| formula | space group | case | functional | remark | classical migration barrier in the [001] direction (no zero-point correction) [eV] | E$_m$ along [001] (incl. r2SCAN ZPE) [eV] |
|---|---|---|---|---|---|---|
| hexagonal pentatitanium trisilicide (Ti$_5$Si$_3$) | P6$_3$/mcm | hydrogen interstitial migration | r2SCAN+rVV10 on rescaled r2SCAN geometries | not checked against measurements | 0.42 | 0.47 |